Calculated properties

## CO2 (P42/mnm), started as P41212
HSE06 results
calculated bandgap energy: 8.43 eV